With r2SCAN, we obtain for Sr5Ga6O14 (P21/c) (at 300 K) a frequency at which the normalised accumulated lattice thermal conductivity reaches 50% of 46 cm-1 and a frequency at which the normalised accumulated lattice thermal conductivity reaches 90% of 242 cm-1. With r2SCAN, we obtain for cobalt thiogallate (I-4) (at 600 K) a frequency at which the normalised accumulated lattice thermal conductivity reaches 50% of 53 cm-1 and a frequency at which the normalised accumulated lattice thermal conductivity reaches 90% of 101 cm-1. Calculations on W3MoSe4S4 (P3m1) (at 600 K) with r²SCAN+rVV10 yield a frequency at which the normalised accumulated lattice thermal conductivity reaches 50% of 92 cm-1 and a frequency at which the normalised accumulated lattice thermal conductivity reaches 90% of 136 cm-1. Calculations on AgYTeSe (Cmm2) (at 300 K) with r²SCAN+rVV10 yield a frequency at which the normalised accumulated lattice thermal conductivity reaches 50% of 26 cm-1 and a frequency at which the normalised accumulated lattice thermal conductivity reaches 90% of 147 cm-1.